DFT results

According to r²SCAN, an O atom (bonded to 1 Ga and 2 Zn at 1.80 to 1.93 Å) in non-crystalline In–Ga–Zn oxide with [In]:[Ga]:[Zn] = 1:1:2 (quenched sample no. 7, free of defects) (remark: such values missed their lab check; a learned potential made the glass) has a quadrupole coupling C_Q of ¹⁷O of -4.45 MHz and a field-gradient asymmetry η of 0.74.